A free-standing 0.72 nm thick (100) film of NiAl (Pm-3m) (5 atomic layers, both faces Al-terminated, with 6.1 O atoms/nm² adsorbed in an ordered layer on the top face) was studied in DFT (r2SCAN), where its O height above the topmost atom of the film equals 1.16 Å and its shortest O(ads)–Al interatomic distance equals 1.76 Å.
Within r2SCAN+rVV10, Hf(OiPr)4 adsorbed on bare Mo(110) (coverage 0.65 per nm², intact) is found to have a surface distortion energy of 0.38 eV, a deformation energy of the adsorbate of 3.07 eV, an E_int between the deformed adsorbate and surface of -7.12 eV and a nonlocal vdW term of the adsorption energy of -1.50 eV.
Within transition-state theory on PBEsol with r2SCAN+rVV10's prefactor, a single Ag adatom on Ag(100) (remark: the same calculation in r2SCAN+rVV10 missed its lab check on barriers; the prefactor is assumed, and may be tenfold off) is found to have a surface exchange rate per path for the adatom at 25 °C of 0.47 s⁻¹, a surface exchange rate per path for the adatom at 100 °C of 170 s⁻¹, a surface exchange rate per path for the adatom at 250 °C of 140000 s⁻¹ and a surface exchange rate per path for the adatom at 400 °C of 5.8e+06 s⁻¹.
HfCl4 adsorbed on a full inhibitor layer of butylphosphonic acid (bound by BuPO3H2 + OH* → PC4H10O3* + H2O; 0.7 per nm²) on methylated amorphous SiO2 (a model of SiOCH), with 2.8 Si-CH3 and 1.4 OH per nm² (1.45 nm² cell) was studied in optB88-vdW//r2SCAN+rVV10 (remark: not checked against measurements; one patch of a glass that a learned potential made; the slab may have a lower form), where its molecular ΔE_ads (negative for binding) equals -1.65 eV.
Within ωB97X-D3(BJ), gaseous SnMe3(SiCl3)⁺ (doublet, cation of: trimethyl(trichlorosilyl)tin) is found to have a Hirshfeld charge on Sn of 0.57 e, a Hirshfeld charge on each CH3 ligand of 0.01 e, a Hirshfeld charge on the trichlorosilyl ligand of 0.42 e, a Hirshfeld Nα − Nβ for the Sn atom of 0.25, a spin population (Hirshfeld) of each Me ligand of 0.04 and a Hirshfeld spin population on the trichlorosilyl ligand of 0.63.
An O atom (bonded to 2 In and 2 Zn; to 1 In and 2 Zn without the defect; 2.83 Å from the defect) at an O vacancy holding one H (charge -1; as H on metal; the missing O was bonded to 2 In and 2 Zn; nearest metals In at 2.2 Å, In at 2.2 Å, Zn at 2.5 Å, Zn at 2.9 Å and Zn at 3.0 Å) in a-InGaZnO (In:Ga:Zn = 2:1:2) was studied in DFT (r2SCAN) (remark: such values missed their lab check; a learned potential made the glass; it may ionize in a larger cell; metals trap two of the electrons, and in HSE06 such forms are almost never as stable as charge +1; includes a lasting rearrangement of the glass), where its C_Q(¹⁷O) equals -1.77 MHz and its electric-field-gradient (EFG) asymmetry η equals 0.73.
thermal ALD of Ir on Ir(111) from IrH(PF3)4, then H2 (doses: 10 Pa for 2 s then 100 Pa for 10 s, with 5 s purges) was studied in a mean-field microkinetic model on rev-vdW-DF2 (worse than guessing on published processes) (remark: this model missed its lab check; no growth of Ir; that may be false, as this functional puts deposition too far uphill), where its net Ir growth per cycle at 100 °C equals 0.00 atoms/nm², its net Ir growth per cycle at 200 °C equals 0.019 atoms/nm², its net Ir growth per cycle at 300 °C equals 0.016 atoms/nm² and its net Ir growth per cycle at 400 °C equals 0.025 atoms/nm².
the gas-phase reaction Hf(NHMe)(NMe2)3 → HfH(NMe2)3 + HN=CH2 was studied in PBE0-D3(BJ) (remark: not checked against measurements; the saddle lies below the separated products), where its ΔH‡ (298 K), one step equals 188.6 kJ mol⁻¹ and its entropy of activation at 298 K and 1 bar (one step) equals -24 J/(mol K).
the gas-phase reaction IrCl(PF3)2 + H2 → IrH(PF3)2 + HCl was studied in CCSD(T)//PBE0-D3(BJ) (remark: not checked against measurements), where its ΔH_298K for the reaction equals 120.8 kJ mol⁻¹.
Within LC-ωPBE-D3(BJ)/SMD//B3LYP-D4, the aqueous cleavage of the Si-N bond of SiH2(NH2)-NHSiH3 (a cluster model of hydrogen-rich nitride or polysilazane) by H3PO4 (3 further explicit waters, etchant at 1 mol/L, associative path) (remark: this method missed its lab check; no saddle was found, so a constrained structure stands in for it) is found to have a G(TS3, Si-N breaking) − ΣG(isolated reactants) at 25 °C of -10.1 kJ mol⁻¹.
Within DFT (r2SCAN), the (10-15) twin in WC-type TaN (remark: not checked against measurements) is found to have a work of separation (W_sep) of 4.68 J/m².
the Al adatom on Al-terminated θ-CuAl2(110) (surface reconstructed within the as-cleaved cell, lowest-energy structure found) was studied in DFT (PBEsol) (remark: the same calculation in r2SCAN missed its lab check on pure metals' adatoms), where its energy barrier to migration parallel to [1-11] equals 0.69 eV, its diffusion activation energy Q = E_f + Em along [1-11], stoichiometric crystal at 300 °C equals 1.06 eV, its migration energy perpendicular to [1-11] equals 0.53 eV and its total activation energy of diffusion (E_form + E_mig), direction perpendicular to [1-11], stoichiometric crystal at 300 °C equals 0.90 eV.
The etch step (*O)(*Si)(*SiH)SiH + F2(g) → (*O)(*SiH)SiHF + *SiF (F2 breaking the Si-Si back bond; O inserted in one of its back bonds) on Si(100)-(2×1), with one H on each dimer atom (1.18 nm² cell) was studied in rev-vdW-DF2//r2SCAN+rVV10 (remark: not checked against measurements), where its energy of the product state with respect to the non-interacting reactants equals -7.28 eV.
interstitially incorporated Cu in amorphous Y2O3 (net charge 0, mean of per-cell minimum-energy sites) was studied in DD-PBE0 on r2SCAN geometries (remark: not checked against measurements; a learned potential made the glass; charge or spin leaves the guest in some cells; the glass settled further in some cells), where its formation energy with μ_Cu set to the energy of an isolated Cu atom equals -1.74 eV.
an isolated neutral Fe–Se atom pair (lowest-energy state found, zero impact parameter, as a function of c.m. collision energy) was studied in scalar-relativistic CCSD(T) (remark: not checked against measurements), where its r_min(E = 1 eV) equals 1.682 Å, its r_min(E = 3 eV) equals 1.611 Å, its r_min(E = 10 eV) equals 1.459 Å, its r_min(E = 30 eV) equals 1.255 Å, its r_min(E = 300 eV) equals 0.787 Å and its r_min(E = 1000 eV) equals 0.558 Å.
Within HSE06 on r2SCAN geometries, an O atom (bonded to 3 In; to 3 In and 1 Zn without the defect; 2.15 Å from the defect) at an O vacancy holding one H (charge -1; as H on metal; the missing O was bonded to 3 In and 1 Zn; nearest metals In at 1.7 Å, In at 2.0 Å, In at 2.3 Å, In at 3.5 Å and In at 3.9 Å) in a-InGaZnO (In:Ga:Zn = 10:1:1) (remark: such values missed their lab check; a learned potential made the glass; it may ionize in a larger cell; metals trap two of the electrons, and in HSE06 such forms are almost never as stable as charge +1) is found to have a C_Q(¹⁷O) of 4.95 MHz.